Computed values

Q: What does r²SCAN+rVV10 give for the (102) surface of Cu$_2$KSrTe$_4$ (I4mm)?
A: The surface energy is 0.47 J m⁻².

Task: estimate the r2SCAN result for the (20-21) surface of HfMnGe (P-62m).
Answer: surface energy 1.91 J m⁻²